DFT results

Calculations on aqueous HF with H₃O⁺ cleaving the Si-O bond of Si(C(CH₃)₃)(OH)₂-OSiH₃ (low-k film or silane monolayer, cluster model) (3 additional explicit water molecules, 1 M preassociated etchant, associative pathway) with ωB97M-V/SMD//B3LYP-D4 (remark: this method missed its lab check) yield an electronic energy of the third intermediate relative to the separated reactants (adduct) of -33.3 kJ/mol, an electronic energy of the fourth transition state relative to the separated reactants (Si-O breaks) of -27.2 kJ/mol and an electronic energy of the product complex relative to the separated reactants of -65.2 kJ/mol.

Calculations on Oᵢ in ordered Hf₀.₅Zr₀.₅O₂ (#7) (spin state with total moment 1 μB for defect charge -1 and 0 μB for defect charge -2) with HISS (remark: one charge is never the lowest (negative U); the host also self-traps holes; such barriers missed their lab check, and real ones can be far lower) yield a Marcus capture barrier (hole capture at charge -2) of 0.02 eV.

Calculations on a Ga atom (bonded to 4 O; 3.39 Å from the defect) at an O vacancy (charge +2; the missing O was bonded to 2 In and 2 Ga; nearest metals In at 1.8 Å, Ga at 2.1 Å, In at 2.2 Å, Ga at 2.6 Å and Ga at 3.4 Å) in amorphous oxide of In and Ga in the atomic ratio 2:1 with r²SCAN (remark: not checked against measurements; a learned potential made the glass; includes a lasting rearrangement of the glass; without the cell's charged background, about 0.2 eV higher per unit of positive charge; with the core hole its sign may differ) yield an initial-state Ga 1s binding-energy shift (relative to its element's mean in the defect-free film) of 0.38 eV and an initial-state Ga 1s binding-energy shift (relative to the same atom without the defect) of 0.28 eV.

With transition-state theory on r2SCAN+rVV10, we obtain for the reaction H2O → OH* + H* (dissociative adsorption) on bare Pd(111) (1.05 nm² cell) (remark: this method missed its lab check on barriers; r2SCAN+rVV10's magnetism here may be an artefact) a log10 of the rate of crossing the barrier in s⁻¹ (from the gas at 1 Torr, per free site, 100 °C) of -4.5, a log10 of the rate of crossing the barrier in s⁻¹ (from the gas at 1 Torr, per free site, 200 °C) of -3.0, a log10 of the rate of crossing the barrier in s⁻¹ (from the gas at 1 Torr, per free site, 300 °C) of -2.0, a log10 of the rate of crossing the barrier in s⁻¹ (from the gas at 1 Torr, per free site, 400 °C) of -1.2, a log10 of the rate constant of crossing the barrier in s⁻¹ (from the adsorbed state, 100 °C) of -1.7 and a log10 of the rate constant of crossing the barrier in s⁻¹ (from the adsorbed state, 200 °C) of 1.1.

Calculations on a v_Te-P_Te pair in zinc telluride (ZnTe) (charge +1, Cs symmetry, local vibrational mode: the 4th highest of 4, mostly of atoms other than the defect's P) with r²SCAN yield a harmonic wavenumber of 218 cm-1.

With HSE06, we obtain for C on O's site next to Si on Zr's site in monoclinic ZrO2 (P21/c) (in its lowest form at each charge) (remark: not checked against measurements) a change in formation energy at a hydrostatic volume change of -1.5% (charge -2, Fermi level at the valence band top) of 178 meV, a change in formation energy at a hydrostatic volume change of +1.5% (charge -2, Fermi level at the valence band top) of -118 meV, a change in formation energy at -2% biaxial strain in the (001) plane (charge -2, Fermi level at the valence band top) of 81 meV, a change in formation energy at +2% biaxial strain in the (001) plane (charge -2, Fermi level at the valence band top) of -123 meV, a change in formation energy at -1% strain under uniaxial stress along [100] (charge -2, Fermi level at the valence band top) of 105 meV and a change in formation energy at +1% strain under uniaxial stress along [100] (charge -2, Fermi level at the valence band top) of -89 meV.

With r2SCAN with half a core hole, we obtain for an O atom (of a hydroxyl; neighbours Zn at 1.98 Å (which has 4 O), In at 2.15 Å (5 O), Zn at 2.20 Å (4 O); H at 1.004 Å; 1.0 Å from the defect) at interstitial H (charge +1; as a hydroxyl; nearest metals Zn at 2.5 Å, Zn at 2.5 Å, In at 2.6 Å, Zn at 2.9 Å and Zn at 2.9 Å) in amorphous oxide of In and Zn in the atomic ratio 1:1 (remark: such values missed their lab check; a learned potential made the glass) a shift of the onset of the O K-edge absorption (relative to the same atom without the defect) of 2.11 eV and a shift of the centroid of the O K-edge absorption (relative to the same atom without the defect) of 1.40 eV.

With r2SCAN with a full core hole, we obtain for an O atom (of a hydroxyl; neighbours In at 2.11 Å (which has 6 O), Zn at 2.13 Å (5 O); H at 1.008 Å; 1.01 Å from the defect) at interstitial H (charge +1; as a hydroxyl; nearest metals In at 2.5 Å, In at 2.6 Å, Zn at 2.6 Å, In at 2.7 Å and Zn at 2.7 Å) in amorphous oxide with a metal composition of In:Ga:Zn = 5:1:3 (broadening of 1 eV, energy axis shifted so the ZnO peak matches experiment) (remark: such values missed their lab check; a learned potential made the glass) an onset of the O K-edge absorption (where the cross-section reaches 0.25 Mb) of 532.98 eV, a centroid of the O K-edge absorption (over 528 to 548 eV) of 539.36 eV, a peak energy of the O K-edge absorption (1st of 4 peaks) of 534.5 eV, a peak energy of the O K-edge absorption (2nd of 4 peaks) of 536.1 eV, a peak energy of the O K-edge absorption (3rd of 4 peaks) of 538.6 eV and a peak energy of the O K-edge absorption (4th of 4 peaks) of 540.2 eV.

With r2SCAN-D4//ωB97X-D3(BJ), we obtain for the gas-phase ligand-exchange reaction RuF₅ + SiH(CH₃)₃ → RuHF₄ + SiF(CH₃)₃ (remark: not checked against measurements) a reaction enthalpy at 298 K of -217.1 kJ/mol.

Calculations on the reaction Al* + 3 F* + 3 NH3(g) → Al vacancy + Al(NH2)3(g) + 3 HF(g) at a top Al atom (originally bonded to 3 O and 3 F) on fluorinated α-Al₂O₃ (0001) surface with an F coverage of 15.3 nm⁻² (in-plane supercell area: 1.37 nm2) with ωB97M-V//r2SCAN+rVV10 (remark: r2SCAN+rVV10 missed its lab check on which materials etch) yield an overall reaction energy per atom removed of 7.60 eV.

Calculations on a (V_O + 2H) defect near the interface of Al₂O₃ with the GaN(0001) substrate (2.7 Å deep in a-Al₂O₃ on Ga-face GaN (0001), interface 1) with HISS (remark: one site in one model; the carrier is trapped on other atoms nearby; not checked against measurements) yield a binding energy (positive if bound) relative to 2 free H atoms (charge +1 before and after) of 3.37 eV.

Calculations on Mn migration by the vacancy mechanism in MoC (P-6m2) (on C's site, paired with a vacancy of C, rich limits set by the pure elements or spontaneous vacancies, ignoring other compounds) with RPBE on r2SCAN geometries (remark: the same calculation in r2SCAN missed its lab check; diffusion in real samples may be far faster) yield an activation energy of diffusion with equilibrium vacancies (Mo-rich) of 3.57 eV and an activation energy of diffusion with equilibrium vacancies (C-rich) of 3.94 eV.

With transition-state theory on r2SCAN+rVV10, we obtain for one adsorbed Al atom on an W(100) substrate (remark: this method missed its lab check on barriers; the slab's magnetism may be an artefact) a rate per path of hopping in the easiest direction (25 °C) of 9.2e-12 s⁻¹, a rate per path of hopping in the easiest direction (100 °C) of 6e-07 s⁻¹, a rate per path of hopping in the easiest direction (250 °C) of 0.19 s⁻¹ and a rate per path of hopping in the easiest direction (400 °C) of 210 s⁻¹.

Calculations on the C-decorated Σ3(111)/[1-10] coherent twin GB in fcc-Ir (at interstitial sites, 3.12 atoms nm⁻² of solute) with PBEsol+SOC + Landauer transport (remark: the same calculation in r2SCAN missed its lab check on pure metals' clean boundaries; the solute hardly binds there; the solute's site lies off the boundary plane; may not be converged) yield a specific resistance added to the clean boundary's of 0.106 fΩ m², a specific resistance of 0.243 fΩ m², a mean electron reflection probability of 30.6 % and a Landauer conductance per area of 1.258 ×10¹⁵ S/m².

With LC-ωPBE-D3(BJ)/SMD//B3LYP-D4, we obtain for the aqueous cleavage of the Si-N bond of Si(OSi(OH)3)(OH)2-NHSiH3 (a cluster model of nitride with silica on it) by OH⁻ with N(CH3)4⁺ (3 further explicit waters, etchant at 1 mol/L, its parts already together, associative path) (remark: this method missed its lab check) a Gibbs energy of the reactant complex relative to the separated reactants (25 °C) of -31.9 kJ/mol, a Gibbs energy of the first transition state relative to the separated reactants (Si-O forms and H transfer, 25 °C) of 14.5 kJ/mol, a Gibbs energy of the first intermediate relative to the separated reactants (adduct, 25 °C) of -4.9 kJ/mol, a Gibbs energy of the second transition state relative to the separated reactants (H transfer, 25 °C) of 18.6 kJ/mol, a Gibbs energy of the second intermediate relative to the separated reactants (adduct, 25 °C) of -3.9 kJ/mol and a Gibbs energy of the product complex relative to the separated reactants (25 °C) of -58.5 kJ/mol.

With HSE06 + one-dimensional multiphonon theory, we obtain for a Li_Ga-B_Ga pair in gallium nitride (GaN) (spin state with total moment 1 μB for defect charge -1 and 0 μB for defect charge -2) (remark: depends on where the coupling is taken; such values missed their lab check badly, and real capture can be far faster) a direct multiphonon capture cross-section at 300 K (electron capture at charge -1) of 3.1e-23 cm², a direct multiphonon capture cross-section at 150 K (electron capture at charge -1) of 4e-24 cm², a direct multiphonon capture cross-section at 450 K (electron capture at charge -1) of 1.4e-22 cm², a direct multiphonon capture coefficient at 300 K (electron capture at charge -1) of 8.1e-16 cm³/s and an activation energy of the capture cross-section near 300 K (electron capture at charge -1) of 0.09 eV.